Calculated properties

crystal & symmetry & system & method & result \\
\hline
InN & F-43m & holes & HSE06 + SOC & Seebeck coefficient (1e+18 cm⁻³ doping, 300 K) 609 uV/K; Seebeck coefficient (1e+19 cm⁻³ doping, 300 K) 411 uV/K; Seebeck coefficient (1e+20 cm⁻³ doping, 300 K) 221 uV/K; Seebeck coefficient (1e+21 cm⁻³ doping, 300 K) 72 uV/K \\
maricite sodium nickel orthophosphate & - & - & HSE & electronic contribution to the dielectric constant 2.96; refraction index 1.72; optical anisotropy Δn 0.005; below-gap reflectance 0.070; electronic polarizability 6.92 Å³ per formula unit \\
TiNiGe & Pnma & - & r²SCAN & phonon free energy at 50 K 39 meV/atom; phonon free energy at 100 K 37 meV/atom; phonon free energy at 200 K 24 meV/atom; phonon free energy at 298 K 1 meV/atom; phonon free energy at 600 K -112 meV/atom; phonon free energy at 1000 K -321 meV/atom \\
HgInAsSe & R3m & - & r2SCAN+rVV10 & phonon free energy at 50 K 21 meV/atom; phonon free energy at 100 K 13 meV/atom; phonon free energy at 200 K -17 meV/atom; phonon free energy at 298 K -58 meV/atom; phonon free energy at 600 K -228 meV/atom; phonon free energy at 1000 K -512 meV/atom \\